Computed values

* a-Al₂O₃ (7.2 OH/nm²), Mo(CO)6 adsorbed on a full inhibitor layer of hexafluoroacetylacetone (enol) (bound by Hhfac + OH* → C5HO2F6* + H2O; 2.7 per nm²), less one molecule per cell,, 1.11 nm² supercell: HSE06-D3(BJ)//r2SCAN+rVV10 (remark: not checked against measurements; one patch of a glass that a learned potential made; the slab has a lower form) molecular adsorption energy (negative if bound) -0.39 eV
* gas-phase ion-pair formation e⁻ + α-terpinene → C9H13⁺ (SMILES C[CH]C1=CC=C(C)CC1) + CH3⁻ + e⁻, parent molecule: 1-isopropyl-4-methyl-1,3-cyclohexadiene: ωB97M-V//ωB97X-D3(BJ) (remark: not checked against measurements) thermochemical threshold energy at 0 K 9.04 eV
* densified a-SiO₂, one CO2 molecule, diffusion bottleneck of a single cell, in an Si9O9 ring, centered 1.95 Å from the closest atom of the guest-free glass, closest contact d(C–O) = 2.35 Å: r2SCAN+rVV10 (remark: not checked against measurements; the glass is a bond-switching model) barrier to permeation (highest point of the easiest path through the glass, relative to the free gas) 1.27 eV, barrier to diffusion (highest point of the easiest path through the glass, relative to the lowest site) 1.60 eV, zero-point correction to the barrier to permeation 0.05 eV
* gas-phase dissociative ionization e⁻ + WCl5(SMe2) → WCl4(SMe2)⁺ + Cl + 2 e⁻: r2SCAN-D4//ωB97X-D3(BJ) (remark: not checked against measurements) thermochemical threshold energy at 0 K 10.10 eV
* a-Ta₂O₅ (4.7 OH/nm²), reaction OH* + EtOH → OEt* + H2O (EtOH = ethanol), supercell area 1.27 nm², p_gas = 10 Pa: transition-state theory on optB88-vdW//r2SCAN+rVV10 (remark: not checked against measurements; one patch of a glass that a learned potential made; the slab has a lower form) Arrhenius activation energy of desorption of the gaseous product (250 °C) 0.49 eV, log10 of the rate constant of desorption of the gaseous product in s⁻¹ (250 °C) 11.0
* gaseous MnMe(CO)3⁻, doublet, anion of: tricarbonyl(methyl)manganese: PBE0-D3(BJ)//ωB97X-D3(BJ) electronic energy of the quartet relative to the doublet 0.28 eV
* unsupported 2-cation-layer HfO₂ (101) slab cleaved from the tetragonal P42/nmc phase, Miller indices referred to a 3.6 × 3.6 × 5.2 Å cell, 4 H₂O adsorbed per 45 Å² surface cell on each side: r2SCAN on r2SCAN+rVV10 geometries (remark: not checked against measurements; it may have no barrier to the lower form; only metastable) energy relative to the bulk monoclinic (P21/c) phase and free H2O at 0 K -97.7 meV per cation
* anatase-phase TiO₂ with 2 Dy substituted for Ti and 1 O atom removed in a cell of 8 formula units, stress-free P1 structure, lowest-energy arrangement identified, parent anatase axes, a ≤ b: r2SCAN+rVV10 (remark: not checked against measurements; the anatase cell is probably only metastable; the anatase cell is partly reconstructed) lattice constant a 3.589 Å, lattice constant b 3.762 Å, lattice constant c 10.633 Å, volume per formula unit 35.74 Å³, largest deviation of a cell angle from 90° 4.1 degrees
* gaseous PtF6⁺, quartet, cation of: platinum hexafluoride: r2SCAN-D4//ωB97X-D3(BJ) (remark: the doublet is spin-contaminated, so the true gap may differ much) electronic energy of the doublet relative to the quartet 0.29 eV
* perovskite BaTiO3 with 4 Sn for Ti in 8 formula units, one quasi-random cell, stress-free, space group Cc, pseudocubic axes a ≤ b ≤ c: PBEsol (remark: the same calculation in PBEsol on the r2SCAN+rVV10 structure missed its lab check) optical permittivity along a 5.22, optical permittivity along b 5.19, optical permittivity along c 5.19
* wurtzite gallium nitride, Ca atom occupying a Ga lattice site (Ca(Ga)), defects of charge -1 at 1×10²⁰ cm⁻³, no scattering by free electrons or holes, mean over crystal directions: HSE06 (partly with r2SCAN force constants) + T-matrix and Boltzmann transport (remark: the same calculation in r2SCAN missed its lab check on dopants that give free carriers; the defect's scattering is probably a little low) lattice thermal conductivity at 200 K 194 W/(m K), lattice thermal conductivity at 400 K 107 W/(m K), lattice thermal conductivity at 600 K 75.3 W/(m K)
* Si(100)-(2×1) with mixed OH/H termination, one OH and one H on every dimer, all OH on a common side of the row, etch step (*Si)2(*SiH)Si(OH) + HF(g) → (*Si)2(*SiH)SiF + H2O(g) (HF replacing OH), 1.18 nm² surface cell: transition-state theory on rev-vdW-DF2//r2SCAN+rVV10 (remark: r2SCAN+rVV10 missed its lab check on barriers) log10 of the rate of crossing the barrier in s⁻¹ (from the gas at 1 Torr, per free site, 250 °C) 0.7, log10 of the rate of crossing the barrier in s⁻¹ (from the gas at 1 Torr, per free site, 600 °C) 1.2, log10 of the rate constant of crossing the barrier in s⁻¹ (from the adsorbed state, 25 °C) -1.3, log10 of the rate constant of crossing the barrier in s⁻¹ (from the adsorbed state, 250 °C) 4.4, log10 of the rate constant of crossing the barrier in s⁻¹ (from the adsorbed state, 600 °C) 7.4
* amorphous oxide with a metal composition of In:Ga:Zn = 1:3:2, O atom (bonded to 2 In and 1 Ga at 1.82 to 2.09 Å), defect-free, melt-quenched sample 3: HSE06 on r2SCAN geometries (remark: such values missed their lab check; a learned potential made the glass) quadrupole coupling C_Q of ¹⁷O 4.57 MHz
* amorphous oxide with a metal composition of In:Ga:Zn = 1:2:1, Zn atom (neighbours O at 1.91, 1.91 and 1.92 Å; nearest metal Zn at 3.08 Å; 2.05 Å from the defect) at an O vacancy (charge +1; the missing O was bonded to 2 In, 1 Ga and 1 Zn; nearest metals Zn at 2.1 Å, In at 2.2 Å, In at 2.3 Å, Ga at 2.5 Å and In at 3.3 Å): HSE06 on r2SCAN geometries (remark: not checked against measurements; a learned potential made the glass; the isotropic part lacks core polarization; this form is never the stable one in HSE06) isotropic ⁶⁷Zn hyperfine coupling 131 MHz, principal ⁶⁷Zn hyperfine value (smallest in size) 122 MHz, principal ⁶⁷Zn hyperfine value (middle in size) 124 MHz, principal ⁶⁷Zn hyperfine value (largest in size) 145 MHz
* bare W(110), reaction MoCl5 → MoCl4* + Cl* at a full inhibitor layer of 1-hexene (bound by BuCHCH2 → C6H11* + ½ H2; 3.4 per nm²), less one molecule per cell,, 1.48 nm² cell: r2SCAN+rVV10 (remark: not checked against measurements; an unconfirmed saddle; the inhibitors move aside, over an unknown barrier) transition-state energy (relative to the separated reactants) -2.63 eV, activation barrier (from the adsorbed state) 0.09 eV, shift of the transition-state energy by the inhibitor (inhibited less uninhibited surface, each at its best site) 4.13 eV
* amorphous In-Ga-Zn oxide (In:Ga:Zn = 2:2:1), O atom (bonded to 2 In and 2 Ga at 1.82 to 2.59 Å), defect-free, quenched sample 8: LAK on r2SCAN geometries (remark: such values missed their lab check; a learned potential made the glass) quadrupole coupling C_Q of ¹⁷O 3.14 MHz
* gas-phase dissociative electron attachment e⁻ + InMe2(SiMe3) → InMe2 + SiMe3⁻: B2GP-PLYP-D3(BJ)//ωB97X-D3(BJ) (remark: not checked against measurements) thermochemical threshold energy at 0 K 1.88 eV
* elementary step CH₃C(CH)N* + O* → CH₃C(C)N* + OH* on Mo(321): r2SCAN+rVV10//rev-vdW-DF2 (remark: the same calculation in rev-vdW-DF2 missed its lab check) activation barrier from the separately adsorbed reactants 1.40 eV
* adsorbed O₃ on the Si₀.₅Ge₀.₅(100)-2×1 surface with singly Cl-terminated dimers (one Cl per dimer atom), molecular adsorption, coverage 0.82 nm⁻²: RPBE-D3//r2SCAN+rVV10 (remark: not checked against measurements; one random arrangement of the alloy; at best metastable, as a reacted form is lower in r2SCAN+rVV10; a bond of the surface opens) adsorption energy (negative if bound) -0.73 eV
* an O vacancy holding one H in amorphous Ga-Zn oxide (Ga:Zn = 1:5), mean over 5 sites with 1 Ga + 2 Zn around the site: HSE06 (remark: a learned potential made the glass; not checked against measurements) lowest single-hop barrier (charge +1, from H on metal to a hydroxyl) 1.28 eV
* electron-induced loss of a singly charged bromine cation from gas-phase NHBr₂ leaving neutral NHBr and 2 free electrons: ωB97M-V//ωB97X-D3(BJ) (remark: not checked against measurements) thermochemical threshold energy at 0 K 13.29 eV
* Y-doped wurtzite AlN with Y on 16.7% of cation sites, zero pressure, one Al₄₀Y₈N₄₈ SQS, single-domain state: r2SCAN+rVV10 (remark: not checked against measurements) elastic constant C11 317 GPa, elastic constant C12 140 GPa, elastic constant C13 119 GPa, elastic constant C33 291 GPa, elastic constant C44 96 GPa
* Ge substituting for Al at the 180° domain wall on (112̄0) in wurtzite AlN, armchair IDB, q = +1, 1 defect per 107 Å² of wall, rigid planar wall motion: r2SCAN on r2SCAN+rVV10 geometries (remark: not checked against measurements; uncorrected for its images' field, which can attract the wall) barrier for the wall to step through the defect (easier direction) 2.273 eV, barrier for the wall to step through the defect (harder direction) 2.273 eV, highest overall climb for the wall to pass the defect (easier direction) 2.354 eV, highest overall climb for the wall to pass the defect (harder direction) 2.355 eV
* reaction ScI3* + H* → ScI2* + HI* on Sc/Si-terminated ScSi(010) (axes c < a < b): optB88-vdW//rev-vdW-DF2 (remark: this method puts whole depositions too far uphill) reaction energy (each species adsorbed separately) 2.94 eV